DFT results

Crystal	Space group	System	Theory	Remark	Result
Ge3Cl2Br4	P-3m1	+2.4% biaxial strain in the (0001) plane	r²SCAN+rVV10	-	hole effective mass (harmonic mean over directions) 1.239 m₀; total energy per atom referenced to zero strain 4.700 meV per atom; mean in-plane normal stress in the tension-positive convention 1.157 GPa
ordered MgTe0.375Se0.625	Cm, #8	-	SOGGA	-	hole effective mass (harmonic mean over directions) 0.422 m₀
K2Sn2O5	C2/m, #12	-	LDA	doubtful	hole effective mass (harmonic mean over directions) 3.958 m₀
CdSnZn2Te4	Ama2, #40	-	GGA-PBEsol	doubtful: the gap is so narrow that the bands may be inverted	hole effective mass (harmonic mean over directions) 0.396 m₀
HfGe2Si3N8	Cc, #9	-	LAK	doubtful	hole effective mass (harmonic mean over directions) 1.912 m₀
COSe	R3m, #160	-	LDA	-	hole effective mass (harmonic mean over directions) 1.962 m₀; modulus of rigidity (Hill average) 6.27 GPa; Young's modulus (Voigt–Reuss–Hill average) 15.95 GPa; elastic stiffness c11 15.59 GPa; elastic stiffness c12 7.20 GPa
CaInCl3	R3m	-	r²SCAN	doubtful	hole effective mass (harmonic mean over directions) 2.315 m₀
ordered LiBTe0.25S0.25Se1.5	P1, #1	-	r²SCAN	-	hole effective mass (harmonic mean over directions) 0.401 m₀
AgBC4N4	P-43m, #215	at 1.5 GPa	GLLB-SC	doubtful	hole effective mass (harmonic mean over directions) 4.240 m₀
MgSc2O4	Cmce, #64	-	mBEEF	doubtful	hole effective mass (harmonic mean over directions) 2.188 m₀
KCuH3	I4/mmm	-	r²SCAN	-	hole effective mass (harmonic mean over directions) 0.252 m₀; elastic stiffness c11 48.53 GPa; elastic stiffness c12 -6.34 GPa; elastic stiffness c13 17.43 GPa; elastic stiffness c33 40.99 GPa
Pb2TiSnO6	Fm-3m, #225	-	r²SCAN	-	hole effective mass (harmonic mean over directions) 0.574 m₀
Ag2ZnF4	I4/mmm, #139	-	SG4	-	hole effective mass (harmonic mean over directions) 2.115 m₀
bismuthinite (Bi2S3)	Pnma	-3% uniaxial strain along [001], other dimensions held	rev-vdW-DF2	-	hole effective mass (harmonic mean over directions) 0.789 m₀; total energy per atom referenced to zero strain 5.354 meV per atom; uniaxial stress (+ tensile, − compressive) -2.272 GPa
Ga2Al4P3Sb3	P-4m2, #115	under biaxial strain of -2.4% in the (001) plane	PBEsol+D3	-	hole effective mass (harmonic mean over directions) 0.191 m₀
C6H4Br2O2S	Pc, #7	-	PBEsol+D3(BJ)	doubtful	hole effective mass (harmonic mean over directions) 6.161 m₀